Computed values

- magnesium volume diffusion in crystalline fcc copper: PBEsol (remark: the same calculation in r2SCAN missed its lab check) energy penalty for substitutional occupancy by Mg relative to its most stable state there 0.00 eV, energy of substitutional Mg paired with an Cu-site vacancy, relative to the lowest-energy Mg state there 1.09 eV